Formula; Space group; Theory; Result
Ni2V4O9; C2/c, monoclinic; r2SCAN+U+rVV10; K0 205 GPa
CoAl2O4 spinel; -; HSE06; atomic volume 9.5 A^3/atom